First-principles data

When the reaction O-H* + O-AlCl2* → (O)2AlCl* + HCl (later ligand exchange; following O-H* + AlCl3 → O-AlCl2* + HCl; the grafted Al is bonded to one O and one OH of the surface) on amorphous InGaZnO4 with 6.9×10¹⁴ OH/cm² (1.16 nm² simulation cell) is calculated with rev-vdW-DF2//r2SCAN+rVV10 (remark: r2SCAN+rVV10 missed its lab check on barriers; may be largely strain; one patch of a glass that a learned potential made; the products lie above the transition state; the saddle covers only part of the step), the activation energy is 1.03 eV.

When the etch step (*O)2GeF2 + HF(g) → (*O)GeF3 + *OH (HF breaking the Ge-O back bond; once the site has reacted with 1 HF; Ge in place of the reacting Si atom) on α-cristobalite SiO2 cut along the (101) plane and hydroxylated to 4.9 Q³ Si–OH groups per nm² (lateral cell size: 1.63 nm²) is calculated with r2SCAN+rVV10 (remark: this method missed its lab check on barriers), the activation energy Ea with respect to the adsorbed reactant state is 0.81 eV, the ETS (relative to separated reactants) is 0.11 eV and the Ea,rev is 0.49 eV.

We ran r2SCAN+rVV10 on the reaction InCH3(g) + H* → InH(CH3)* (insertion in a surface bond) at a surface P atom on H-covered InP(001)-2×2 (1 H atom per dimer, A_cell = 1.39 nm²) (remark: not checked against measurements; a lower path may exist) and found that its energy barrier measured from the adsorbed state is 0.74 eV, its TS energy vs. separated reactants is -0.14 eV and its Ea,rev is 1.19 eV.

When the ligand transfer F* + CCl4 → Cl* + CFCl3, which hands Cl to a top Ga atom (originally bonded to 3 F and 2 O) on F-terminated β-Ga2O3(010) (11.6 F/nm²) (in-plane supercell area: 1.37 nm2) is calculated with RPBE//r2SCAN+rVV10 (remark: r2SCAN+rVV10 missed its lab check on barriers; the saddle may be that of another motion; the surface is metastable, as it has a lower form), the energy barrier from the adsorbed state is 0.30 eV, the ETS relative to the separated reactants is 0.85 eV and the Ea,rev (from the adsorbed products) is 0.29 eV.

We ran rev-vdW-DF2//r2SCAN+rVV10 on the reaction BH3(g) → BH2* + H* (dissociative adsorption) at facing atoms of two dimer rows (bare Si and bare Si) on clean silicon (001) surface with a 2×1 reconstruction (2.36 nm² simulation cell) (remark: r2SCAN+rVV10 missed its lab check on barriers; the path was followed in a higher electronic state) and found that its energy barrier measured from the adsorbed state is 0.55 eV, its TS energy vs. separated reactants is -0.75 eV and its Ea,rev is 1.43 eV.

When the reaction H(g) + Cl* → HCl(g) (abstraction by a radical) at a surface Si atom on Cl-passivated Si(001)-(2×1) with one Ge atom immediately below the reaction site (2.36 nm² simulation cell) is calculated with rev-vdW-DF2//r2SCAN+rVV10 (remark: r2SCAN+rVV10 missed its lab check on barriers), the energy barrier measured from the adsorbed state is 0.13 eV, the TS energy vs. separated reactants is 0.08 eV, the activation energy of the reverse reaction starting from the adsorbed products is 0.77 eV and the overall energy barrier including desorption (largest rise from any state to a later one) is 0.21 eV.

When the reaction SiHCl3(g) → SiHCl2* + Cl* (dissociative adsorption) at the two atoms of one dimer (bare Si and bare Si) on H-passivated Si(001)-2×1, except at the reaction site, with a single Ga atom in the closest non-bonded top-layer site of the same type (Ga site unoccupied by H, 2.36 nm² periodic cell) is calculated with RPBE//r2SCAN+rVV10 (remark: r2SCAN+rVV10 missed its lab check on barriers), the energy barrier measured from the adsorbed state is 0.23 eV, the TS energy vs. separated reactants is 0.41 eV, the Ea,rev is 1.94 eV and the effective energy barrier (largest climb from any state to any later state on the path) is 0.41 eV.

When the etch step CF4(g) → CF2 (on 1 O) + 2 F (each on 1 Al) (CF4 breaking its C-F bond) on Al2O3(0001) (α phase, bare surface) (in-plane supercell area: 1.37 nm2) is calculated with RPBE//r2SCAN+rVV10 (remark: not checked against measurements), the energy barrier from the adsorbed state is 1.73 eV, the ETS relative to the separated reactants is 1.86 eV, the reverse reaction barrier is 3.86 eV and the overall activation barrier (maximum energy increase from any state to a subsequent one) is 1.86 eV.

We ran RPBE//r2SCAN+rVV10 on the reaction Si3H8(g) → Si2H5* + SiH3* (dissociative adsorption) at the two atoms of one dimer (bare Ge and bare Ge) on 2×1-reconstructed Ge(001), otherwise H-terminated (2.56 nm² simulation cell) (remark: r2SCAN+rVV10 missed its lab check on barriers; one fragment hasn't reached its own site) and found that its energy barrier measured from the adsorbed state is 0.82 eV, its TS energy vs. separated reactants is 0.99 eV and its effective energy barrier (largest climb from any state to any later state on the path) is 0.99 eV.

We ran HSE06-D3(BJ)//r2SCAN+rVV10 on the reaction SiH2Cl2(g) → SiH2Cl* + Cl* (dissociative adsorption) at two neighbouring top atoms (bare C and bare C) on otherwise H-covered 4H-SiC(000-1) (0.98 nm² cell) (remark: r2SCAN+rVV10 missed its lab check on barriers; a barrierless path may exist; a spin crossing wasn't calculated; its electronic state is in doubt) and found that its energy barrier measured from the adsorbed state is 0.48 eV, its TS energy vs. separated reactants is -0.05 eV, its Ea,rev is 3.22 eV and its effective energy barrier (largest climb from any state to any later state on the path) is 0.48 eV.

When the reaction SiMe3(NMe2) → C5H14NSi* + H* (by C-H scission, on the surface's metal atoms; SiMe3(NMe2) = (dimethylamino)trimethylsilane) on (110) face of tungsten with a half monolayer of atomic oxygen adsorbed in threefold hollow positions (2×1 periodicity) (1.13 nm² periodic slab model) is calculated with optB88-vdW//r2SCAN+rVV10 (remark: r2SCAN+rVV10 missed its lab check on barriers; a lower path may exist), the reaction barrier from the adsorbed state is 0.38 eV and the apparent activation energy relative to the separated reactants is -0.52 eV.

When the ligand transfer F* + GeCl4 → Cl* + GeFCl3, which hands Cl to a top Hf atom (originally bonded to 5 F and 3 O) on fluorinated (-111) surface of monoclinic HfO2 with 18.3 F atoms per nm² (in-plane supercell area: 1.31 nm2) is calculated with r2SCAN+rVV10 (remark: this method missed its lab check on barriers; the starting site has a lower form; the surface is metastable, as it has a lower form), the energy barrier from the adsorbed state is 1.05 eV, the ETS relative to the separated reactants is 0.57 eV and the Ea,rev (from the adsorbed products) is 0.38 eV.